DFT (r2SCAN) gives ErGa3 (Pm-3m) a CIE 1976 lightness of 87, a CIELAB a* of -2, a CIELAB b* of -1 and a CIE 1976 a,b chroma of 2.
DFT (r2SCAN) predicts that InIr₅Ca₂Si₂ (P4/mbm, No. 127) has a CIE 1976 lightness of 81, a CIELAB a* of -2, a CIELAB b* of 12 and a CIE 1976 a,b chroma of 12.
r2SCAN+rVV10 predicts that Bi₄CaSr (Pm, No. 6) has a CIE 1976 lightness of 78, a CIELAB a* of 6, a CIELAB b* of 0.00 and a CIE 1976 a,b chroma of 6.
DFT (r2SCAN) predicts that PdIrLa₂Si₄ (Amm2, No. 38) has a CIE 1976 lightness of 74, a CIELAB a* of 1, a CIELAB b* of 5 and a CIE 1976 a,b chroma of 5.